DFT results

a-InGaO (In:Ga = 1:5), Ga atom (neighbours O at 1.93, 1.97, 1.98 and 2.00 Å; H at 1.62 Å; nearest metal Ga at 2.99 Å; 1.62 Å from the defect) at an O vacancy with one H 3.2 Å away (charge -1; as H on metal; the missing O was bonded to 3 Ga; the metals nearest to the vacant site are Ga at 1.6 Å, In at 1.8 Å, Ga at 2.1 Å, Ga at 3.1 Å and Ga at 3.4 Å) / r²SCAN (remark: not checked against measurements; a learned potential made the glass; metals trap two of the electrons, and in HSE06 such forms are almost never as stable as charge +1; without the cell's charged background, about 0.2 eV higher per unit of positive charge; with the core hole its sign may differ) / Ga 1s binding energy shift in the initial-state approximation, relative to the Ga mean in the pristine film 0.37 eV / initial-state Ga 1s core-level binding energy shift relative to the same atom in the defect-free structure 0.03 eV
low-cristobalite SiO2(101) with 4.9 OCH3 per square nanometre, etch step (*O)3Si(OCH3) + HF(g) → (*O)3SiF + CH3OH(g) (HF replacing OCH3), supercell cross-section 1.63 nm² / r2SCAN+rVV10 / vacuum-aligned highest occupied level of the product slab, free of gaseous products -6.81 eV / vacuum-aligned lowest unoccupied level of the product slab, free of gaseous products -0.60 eV / Δμ_⊥ per cell (outward positive, post-step minus pre-step surface, any gas product gone) -0.13 e Å
fluorinated α-Al2O3(0001), with 15.3 bridging F per nm², recoil ejection of AlF3 from the surface, kick along the outward normal to the group AlF3 as a whole with ligands that it shared with its neighbours, which has 3 Al-O and 3 F-Al bonds to the surface and whose Al lies 0.84 Å below the highest atom, 1.37 nm² cell at 0 K / r²SCAN / avg. Bader charge (bonded O neighbors, pre-kick) -1.66 e
baddeleyite (ZrO2), Zr-site La neighboring O-site Cl, charge +1, spin 1/2, on the O site with 3 Zr at a mean 2.09 Å, about C1 symmetry, nucleus: Zr with 7 O at 2.06 to 2.26 Å, 2.26 Å from the atom with the most spin / r2SCAN on HSE06 geometries (remark: this charge is never the stable one) / quadrupole interaction constant eQV_zz/h for zirconium-91 -31.9 MHz / local spin population from Voronoi analysis -0.007 electrons
In-Ga-Zn oxide (amorphous, 1:2:1 metal atomic ratio), Ga atom (bonded to 4 O; 2.94 Å from the defect) at an O vacancy holding two H (charge +2; as one H on metal and a hydroxyl; the missing O was bonded to 2 Ga and 1 Zn; nearest metals Ga at 1.7 Å, Zn at 2.1 Å, Ga at 2.9 Å, Ga at 3.1 Å and Zn at 3.3 Å) / LAK on r2SCAN geometries (remark: such values missed their lab check; a learned potential made the glass; includes a lasting rearrangement of the glass) / ⁷¹Ga quadrupolar coupling constant C_Q -16.4 MHz
CH2CH2OH adsorbed on Mo(110) precovered with 1.1 PhMe per nm², cell cross-section 1.75 nm^2 / optB88-vdW//rev-vdW-DF2 (remark: the same calculation in rev-vdW-DF2 missed its lab check on clean surfaces; the clean surface was searched harder than the layer; the clean surface's cell may differ in width) / change in E_ads with respect to the pristine surface (positive = less strongly bound) 0.09 eV
near-interface N vacancy complexed with 2 F atoms at SiO2/GaN(1-100), 0.5 Å from interface 1 on the GaN side / HSE06 (remark: one site in one model; this method missed its lab check) / isotropic 69Ga hyperfine splitting constant of the atom bearing the most spin density, in the 0 charge state 4339.5 MHz
ScAl (Pm-3m), Hf diffusing by the vacancy mechanism, substitutional on the Sc site, paired with a Sc vacancy, chemical potentials limited by the elemental phases or spontaneous vacancy formation, competing compounds neglected / optB86b-vdW on r2SCAN geometries (remark: the same calculation in r2SCAN missed its lab check; the whole cell distorts, so it may depend on the cell's size; diffusion in real samples may be far faster) / activation energy of diffusion with equilibrium vacancies, Sc-rich 2.78 eV / activation energy of diffusion with equilibrium vacancies, Al-rich 1.83 eV